Calculated properties

compound	system	method	remark	onset temperature of the ALD window in a scan from 50 to 400 °C [°C]
thermal atomic layer deposition of Ni on Ni(111) using Ni(iPr-dad)2 followed by O2 and then H2	doses: 10 Pa for 2 s then 100 Pa for 10 s then 100 Pa for 10 s, with 5 s purges, iPr-dad: 1,4-diisopropyl-1,4-diazabutadiene	a mean-field microkinetic model on r2SCAN+rVV10//rev-vdW-DF2 (worse than guessing on published processes)	this model missed its lab check; the model has no sink for the precursor's carbon, so any that stays limits growth	225